First-principles data

## Y8RuCu2 (C2/m)
r2SCAN results
magnetization M: 0.04 μB per atom

## Co<sub>2</sub>Sc<sub>3</sub>Si<sub>7</sub> (Cmmm)
r2SCAN results
R at λ = 450 nm: 51 %
R at λ = 550 nm: 53 %
R at λ = 633 nm: 57 %
R at λ = 650 nm: 56 %

## NdCsS<sub>2</sub> (R-3m)
r²SCAN+rVV10 shifted to the HSE06 gap results
remark: 4f levels left out
absorption threshold for vertical transitions at α = 1 μm⁻¹: 3.43 eV
computed offset of the absorption onset above the band gap: 0.43 eV
absorption threshold for vertical transitions at α = 10 μm⁻¹: 3.59 eV
direct optical absorption coefficient α at λ = 589 nm: 0.00 per μm
ideal solar cell efficiency for a 0.5 μm thick absorber with direct absorption only: 1.3 %

## Ag3In3SnS8 (R-3m)
r2SCAN results
modulus of rigidity: 21.8 GPa
modulus of elasticity in tension: 58.9 GPa
Poisson ratio: 0.35
crystal density: 5.47 g/cc
bulk modulus: 64.7 GPa
universal elastic anisotropy index: 1.9

## SnGa<sub>3</sub>Ni<sub>4</sub>Sr<sub>2</sub> (P-4m2)
r2SCAN results
ħω_p: 4.14 eV
Fermi-surface rms average of v<sub>F</sub>: 4.63 ×10⁵ m/s
ρλ: 13.9 ×10⁻¹⁶ Ω m²
lowest plasma frequency ω<sub>p</sub>: 2.92 eV
maximum plasma energy ħω_p: 4.63 eV
ρλ along the most favorable axis: 11.1 ×10⁻¹⁶ Ω m²

## AlCu<sub>2</sub>YSi (I4mm)
r2SCAN results
yttrium 4d density of states at the Fermi energy per eV per yttrium atom: 0.55
copper 3d density of states at the Fermi energy per eV per copper atom: 0.089
aluminum 3p density of states at the Fermi energy per eV per aluminum atom: 0.35
silicon 3p density of states at the Fermi energy per eV per silicon atom: 0.20

## LaCrSeO6 (P-31c)
r²SCAN+U shifted to the HSE06 gap results
n<sub>∞</sub>: 1.99
high-frequency dielectric constant ε<sub>∞</sub>: 3.94
n(589 nm): 2.03
birefringence in the long-wavelength limit: 0.068
birefringence (λ = 589 nm): 0.083
ν<sub>d</sub>: 32

## TlBS<sub>3</sub> (P2<sub>1</sub>/c)
r2SCAN results
electron effective mass at 6° from the normal to the bc plane: 1.1 mₑ
conduction-band effective mass normal to that direction: 0.49 mₑ

## Y<sub>2</sub>Ge (Cmcm)
r2SCAN results
imaginary part of the interband dielectric function at 3 eV: 11
imaginary part of the interband dielectric function at 5 eV: 8.4

## LiCeGe2 (Pnma)
r2SCAN results
d ln M/d ln V: 0.52
bulk modulus: 54.5 GPa

## Ga<sub>3</sub>Pt<sub>12</sub>Nb (P4/mmm)
r2SCAN results
mean Bader basin volume V<sub>Bader</sub> of Nb: 11.2 Å^3
mean Bader basin volume V<sub>Bader</sub> of Pt: 16.6 Å^3
mean Bader basin volume V<sub>Bader</sub> of Ga: 10.5 Å^3

## AlSbTe3 (P21/m)
r²SCAN+rVV10 results
Al 3p PDOS per atom integrated over occupied states: 1.8
Sb 5s PDOS per atom integrated over occupied states: 1.9
VBM-referenced center of mass of the occupied Sb 5s partial DOS: -8.90 eV
Sb 5p PDOS per atom integrated over occupied states: 2.7
Te 5s PDOS per atom integrated over occupied states: 1.8
VBM-referenced center of mass of the occupied Te 5s partial DOS: -11.20 eV

## CdNa<sub>6</sub>Br<sub>6</sub>Cl<sub>2</sub> (Fm-3m)
r²SCAN+rVV10 shifted to the HSE06 gap results
absorption threshold for vertical transitions at α = 10 μm⁻¹: 5.58 eV
direct optical absorption coefficient α at λ = 589 nm: 0.00 per μm
ideal solar cell efficiency for a 0.5 μm thick absorber with direct absorption only: 0.0 %

## Ga<sub>3</sub>Ta<sub>2</sub> (C2/m)
r2SCAN results
C<sub>46</sub>: -3.0 GPa

## CaPdScO4 (C2/c)
r2SCAN results
EFG V<sub>zz</sub> (Ca): 3.94 ×10²¹ V/m²
Ca-site field-gradient asymmetry parameter: 0.53
modulus of the calcium nuclear quadrupole coupling e²Qq/h: 3.89 MHz
highest nuclear quadrupole resonance frequency of calcium: 0.810 MHz
EFG V<sub>zz</sub> (Sc): -3.21 ×10²¹ V/m²
Sc-site field-gradient asymmetry parameter: 0.76

## Fe2P5O16 (P2/c)
r²SCAN+U results
nearest-neighbour bond length d(P–O): 1.49 Å
nearest-neighbour bond length d(Fe–O): 1.95 Å

## Ti<sub>8</sub>C<sub>4</sub>N<sub>3</sub> (C2/m)
r2SCAN results
ρλ along the worst axis: 19.4 ×10⁻¹⁶ Ω m²

## HfGa<sub>2</sub>F<sub>6</sub> (P-3m1)
r²SCAN+rVV10 results
energy above the convex hull: 177 meV atom⁻¹
cohesive energy: 4.99 eV/atom
crystal density: 4.39 g/cc
formation energy per atom including spin-orbit coupling: -2.981 eV/atom

## CuSr<sub>2</sub>LiAs<sub>2</sub> (P-6m2)
r²SCAN shifted to the HSE06 gap results
n<sub>o</sub>(589 nm): 3.47
RI at 589 nm (along c): 3.45

## Bi<sub>2</sub>CuPd<sub>5</sub> (Pmma)
r2SCAN results
imaginary part of the interband dielectric function at 3 eV: 13
imaginary part of the interband dielectric function at 5 eV: 7.3

## Ti5O9 (P-1)
r²SCAN+U results
Pugh's ductility index (B/G): 2.12
longitudinal sound velocity v<sub>L</sub>: 8.47 km/s
transverse speed of sound: 4.56 km/s
average sound velocity: 5.09 km/s
θ<sub>D</sub>: 688 K
minimal lattice thermal conductivity (k<sub>min</sub>): 2.0 W/(m·K)

## Sc5CuIn4 (P4/mmm)
r2SCAN results
C<sub>11</sub>: 106 GPa
C<sub>12</sub>: 59.6 GPa
C<sub>13</sub>: 61.7 GPa
C<sub>33</sub>: 103 GPa
C<sub>44</sub>: 62.2 GPa
C<sub>66</sub>: 52.4 GPa

## Sc3Ru3SiAs2 (P-62m)
r2SCAN results
ρλ along the worst axis: 174 ×10⁻¹⁶ Ω m²

## ZnMg<sub>3</sub>Ba<sub>2</sub> (R-3m)
r2SCAN results
imaginary part of the interband dielectric function at 0.5 eV: 75
imaginary part of the interband dielectric function at 0.75 eV: 66
imaginary part of the interband dielectric function at 1 eV: 37
imaginary part of the interband dielectric function at 1.25 eV: 19
imaginary part of the interband dielectric function at 1.5 eV: 17
imaginary part of the interband dielectric function at 2 eV: 10

## InLiRbI<sub>3</sub> (P2<sub>1</sub>/m)
r²SCAN+rVV10 results
mean Bader basin volume V<sub>Bader</sub> of Rb: 29.6 Å^3
mean Bader basin volume V<sub>Bader</sub> of Li: 4.1 Å^3
mean Bader basin volume V<sub>Bader</sub> of In: 34.2 Å^3
mean Bader basin volume V<sub>Bader</sub> of I: 55.5 Å^3

## MnMgB<sub>4</sub> (Pbam)
r²SCAN + spin-orbit coupling results
MAE/V: 0.034 MJ/m³
magnetic anisotropy energy (MAE): 0.011 meV per magnetic atom

## KMnHP3O10 (P-1)
r²SCAN+U results
Pugh's ductility index (B/G): 0.88
longitudinal sound velocity v<sub>L</sub>: 4.61 km/s
transverse speed of sound: 3.10 km/s
average sound velocity: 3.38 km/s
θ<sub>D</sub>: 426 K
minimal lattice thermal conductivity (k<sub>min</sub>): 1.1 W/(m·K)

## Ba2OsO5(OH) (Cm)
r2SCAN results
T<sub>N</sub>: 14 K
mean-field ordering temperature: 22 K
Weiss temperature: -35 K
energy span of the magnon dispersion: 15 meV
max. magnon speed: 10 km/s
minimum magnon velocity v<sub>min</sub>: 3.4 km/s

## MgZrP2 (R-3m)
r2SCAN results
average volume per atom: 19.1 Å^3/atom

## NiBa<sub>2</sub>F<sub>6</sub> (P-3m1)
r²SCAN+U results
effective mass of electrons in the (001) plane: 21 mₑ

## Pd<sub>6</sub>SrSiAs<sub>3</sub> (P-6m2)
r2SCAN results
EFG V<sub>zz</sub> (As): 1.41 ×10²¹ V/m²
As-site field-gradient asymmetry parameter: 0.86
modulus of the arsenic nuclear quadrupole coupling e²Qq/h: 10.6 MHz
highest nuclear quadrupole resonance frequency of arsenic: 5.94 MHz

## AlPdRuSc (P4mm)
r2SCAN results
imaginary part of the interband dielectric function at 3 eV: 12
imaginary part of the interband dielectric function at 5 eV: 12